Q: What does optB88-vdW//r2SCAN+rVV10 give for pentakis(dimethylamido)tantalum adsorbed on a full inhibitor layer of acetylacetone (enol) (bound by Hacac → C5H7O2* + ½ H2; 2.7 per nm²), less one molecule per cell, on bare copper(111) (in-plane cell area 1.48 nm²) (remark: not checked against measurements)?
A: The non-dissociative adsorption energy (negative if bound) is -1.20 eV.

Task: estimate the ωB97M-V//r2SCAN+rVV10 result for SnCl4 adsorbed on amorphous Al2O3 with 7.2 OH per 100 Å² of surface (in-plane cell area 1.11 nm²) (remark: not checked against measurements; one patch of a glass that a learned potential made; the slab has a lower form).
Answer: non-dissociative adsorption energy (negative if bound) -1.64 eV

Task: estimate the HSE06-D3(BJ)//r2SCAN+rVV10 result for trichloro(cyclopentadienyl)hafnium adsorbed on a full inhibitor layer of (dimethylamino)trimethylsilane (bound by SiMe3(NMe2) + H* → SiC3H9* + C2H7N; 2.5 per nm²) on amorphous HfO2 with 6.7 OH per 100 Å² of surface (in-plane cell area 1.19 nm²) (remark: not checked against measurements; one patch of a glass that a learned potential made).
Answer: non-dissociative adsorption energy (negative if bound) -0.94 eV

Q: What does optB88-vdW//r2SCAN+rVV10 give for H2 adsorbed on a full inhibitor layer of aniline (bound by aniline → C6H6N* + ½ H2; 4.5 per nm²) on TiN (100), bare (in-plane cell area 1.78 nm²) (remark: r2SCAN+rVV10 missed its lab check on layers' densities and losses)?
A: The non-dissociative adsorption energy (negative if bound) is -0.20 eV.

Q: What does RPBE//r2SCAN+rVV10 give for butanethiol adsorbed on clean (010) surface of orthorhombic NiSi (Pnma, b < a and b < c) (in-plane cell area 1.13 nm²) (remark: not checked against measurements; the slab has a lower form)?
A: The non-dissociative adsorption energy (negative if bound) is -0.12 eV.

Task: estimate the rev-vdW-DF2//r2SCAN+rVV10 result for bis(tert-butylimido)bis(dimethylamido)molybdenum adsorbed on a full inhibitor layer of aniline (bound by aniline → C6H6N* + ½ H2; 2.0 per nm²) on bare tungsten(110) (in-plane cell area 1.48 nm²) (remark: not checked against measurements).
Answer: non-dissociative adsorption energy (negative if bound) -0.96 eV

Task: estimate the r2SCAN+rVV10 result for bis(cyclopentadienyl)ruthenium adsorbed on a full inhibitor layer of (dimethylamino)trimethylsilane (bound by SiMe3(NMe2) + H* → SiC3H9* + C2H7N; 0.7 per nm²) on SiOCH, modeled as methylated amorphous SiO2 with 2.8 Si-CH3 and 1.4 OH per nm² (in-plane cell area 1.45 nm²) (remark: not checked against measurements; one patch of a glass that a learned potential made; the slab may have a lower form).
Answer: non-dissociative adsorption energy (negative if bound) -0.61 eV

Q: What does HSE06-D3(BJ)//r2SCAN+rVV10 give for MoCl5 adsorbed on a full inhibitor layer of butanethiol (bound by BuSH + OH* → C4H9S* + H2O; 4.1 per nm²) on amorphous WO3 with an OH density of 4.1 nm⁻², as a model of native W oxide (in-plane cell area 1.46 nm²) (remark: not checked against measurements; one patch of a glass that a learned potential made)?
A: The non-dissociative adsorption energy (negative if bound) is -0.80 eV.

Q: What does ωB97M-V//r2SCAN+rVV10 give for tricarbonyl(2,3-dimethylbutadiene)ruthenium adsorbed on hydroxylated monoclinic ZrO2(-111) facet bearing 4.5 bridging OH groups per square nanometer (in-plane cell area 1.33 nm²) (remark: not checked against measurements)?
A: The non-dissociative adsorption energy (negative if bound) is -1.02 eV.

Task: estimate the r2SCAN+rVV10 result for bis(cyclopentadienyl)dihydridomolybdenum adsorbed on a full inhibitor layer of bis(dimethylamino)dimethylsilane (bound by SiMe2(NMe2)2 → SiC6H17N2* + ½ H2; 2.0 per nm²) on bare molybdenum(110) (in-plane cell area 1.54 nm²) (remark: not checked against measurements).
Answer: non-dissociative adsorption energy (negative if bound) -0.72 eV

Q: What does HSE06-D3(BJ)//r2SCAN+rVV10 give for tricarbonyl(cycloheptatriene)molybdenum adsorbed on amorphous MoO3 with 4.1 OH/nm² (model of the native oxide on Mo) (in-plane cell area 1.46 nm²) (remark: not checked against measurements; an electron probably moves on adsorption; one patch of a glass that a learned potential made)?
A: The non-dissociative adsorption energy (negative if bound) is -1.03 eV.

Task: estimate the optB88-vdW//r2SCAN+rVV10 result for HfCl4 adsorbed on a full inhibitor layer of acetic acid (bound by AcOH → C2H3O2* + ½ H2; 7.6 per nm²) on bare ruthenium(0001) (in-plane cell area 1.57 nm²) (remark: not checked against measurements).
Answer: non-dissociative adsorption energy (negative if bound) -0.47 eV

Task: estimate the optB88-vdW//r2SCAN+rVV10 result for dichlorobis(cyclopentadienyl)hafnium adsorbed on a full inhibitor layer of acetylacetone (enol) (bound by Hacac + NH2* → C5H7O2* + NH3; 3.4 per nm²) on a-Si3N4 with an areal density of 4.3 per nm² for NH2 and 4.3 per nm² for NH (in-plane cell area 1.16 nm²) (remark: not checked against measurements; one patch of a glass that a learned potential made; the slab has a lower form).
Answer: non-dissociative adsorption energy (negative if bound) -0.95 eV

Q: What does rev-vdW-DF2//r2SCAN+rVV10 give for Mo(C6H6)2 adsorbed on bare cobalt(0001) (in-plane cell area 0.84 nm²) (remark: this method missed its lab check on desorption; a structure isn't fully relaxed; crowded by its periodic images; the adsorbed molecule has a nearly broken bond)?
A: The non-dissociative adsorption energy (negative if bound) is -2.17 eV.

Task: estimate the optB88-vdW//r2SCAN+rVV10 result for HfCl4 adsorbed on Cu2O(100) with 5.6 bridging OH per 100 Å² (model for the native oxide on copper) (in-plane cell area 1.43 nm²) (remark: not checked against measurements).
Answer: non-dissociative adsorption energy (negative if bound) -1.54 eV